| Crystal | Space group | Method | Drude plasma frequency [eV] | Root mean square (RMS) electron velocity on the Fermi surface [×10⁵ m/s] | Figure of merit ρ_0λ [×10⁻¹⁶ Ω m²] | Lowest Drude plasma frequency [eV] | Highest plasma frequency ω_p in any direction [eV] | ρ_0λ along the best axis [×10⁻¹⁶ Ω m²] |
|---|---|---|---|---|---|---|---|---|
| Y3MnFe8 | R3m | r2SCAN | 2.70 | 2.01 | 19.3 | 2.46 | 2.81 | 18.8 |
| Mn3Ni | P4/mmm, no. 123 | r2SCAN | 5.12 | 4.43 | 9.25 | 4.77 | 5.76 | 7.88 |
| Sc5Ge4 | C2/m, no. 12 | r2SCAN | 2.00 | 2.82 | 37.3 | 1.62 | 2.58 | 22.7 |
| Sr2Ir3ZnSn4 | P-4m2, no. 115 | r2SCAN | 4.04 | 4.87 | 15.3 | 2.55 | 4.61 | 12.0 |
| SrAgSb2 | Pnma | r2SCAN+rVV10 | 2.94 | 4.23 | 25.1 | 2.36 | 3.36 | 19.1 |
| Pd4Au3Al2 | C2/m | r2SCAN | 5.87 | 8.09 | 12.2 | 4.37 | 7.04 | 8.97 |
| Ba3CaPt | P41, no. 76 | r2SCAN | 1.03 | 1.72 | 86.6 | 1.02 | 1.03 | 84.3 |
| La2YAg5 | I4/mmm, no. 139 | r2SCAN | 3.29 | 3.51 | 17.8 | 2.92 | 3.47 | 16.3 |